| crystal | space group | case | theory | remark | result |
|---|---|---|---|---|---|
| HfWO5 | C2/m | -0.5% uniaxial strain along [001] | PBEsol | - | calculated E_gap 1.84 eV |
| CoCu | P3m1 | at 2 GPa | EAM (force field) | - | volume per atom 11.4 A^3/atom |
| K2I3BrF2 | I4mm | - | r2SCAN | - | formation energy per atom -1.52 eV atom⁻¹ |
| TaFeNi₂ | P4/mmm | - | PBEsol | - | bulk modulus K 244 GPa |
| Mg3Cd3Se4Te2 | P3m1 | - | LDA | - | hole conductivity effective mass (directional harmonic mean) 0.277 m₀ |
| IrPb2 | Fm-3m | - | PBEsol | - | volume per atom 23.8 A^3/atom |
| Cs₄F₃Br | Pmmm | - | SOGGA11 | doubtful | hole conductivity effective mass (directional harmonic mean) 7.949 m₀ |
| NbS | P6̄m2 | - | HSEsol | - | density of electronic states g(E) within roughly 0.2 eV on either side of the Fermi level 0.496 states/eV per atom; average v_F 6.974 10⁵ m/s |
| B₂AsP | P4̄m2 | - | rMGGAC | - | hole conductivity effective mass (directional harmonic mean) 0.262 m₀ |
| LiZrPtIn | P4/nmm | - | LAK | doubtful: it includes the strain energy of another functional's geometry | formation energy per atom -0.71 eV atom⁻¹ |
| SnSi7C2Ge6 | R3m | -0.8% biaxial strain in the (0001) plane | r2SCAN | - | cell parameter a 3.754 Å; unit-cell edge length c 74.57 Å; crystal density 4.242 g/cc; average nearest-neighbor distance 2.216 Å; d_min(Ge–first shell) 2.333 Å; maximum first-shell bond length around germanium 2.640 Å |
| GaAlNBi | Pmn2₁ | +2.4% biaxial strain in the (010) plane | rev-vdW-DF2 | - | density of electronic states g(E) within roughly 0.2 eV on either side of the Fermi level 0.302 states/eV per atom; average in-plane stress (tensile positive) 3.241 GPa |
| CH₃N₃O₂Se | P1̄ | at 2 GPa | rVV10 | - | volume per atom 10.8 A^3/atom |
| Ag₂InF₅ | Cmcm | - | SevenNet-0+D3(BJ) (machine-learned potential) | without LO-TO splitting | highest-frequency Γ mode without LO–TO splitting 473 cm^-1 |
| Pb₂ZrHfO₆ | P4mm | - | PBEsol | - | hole conductivity effective mass (directional harmonic mean) 0.568 m₀ |
| SrCuZnGe₂ | I4̄m2 | - | HSE12 | - | density of electronic states g(E) within roughly 0.2 eV on either side of the Fermi level 0.166 states/eV per atom; shear modulus (VRH average) 51.42 GPa; E_Hill 123.6 GPa; elastic stiffness c11 138.7 GPa; elastic stiffness c12 25.72 GPa; elastic stiffness c13 39.56 GPa |